| Crystal | Space group | Method | Remark | mh* (harmonic average over directions) [mₑ] |
|---|---|---|---|---|
| TlHSiF₆ | P1 | DFT (r2SCAN) | doubtful | 2.771 |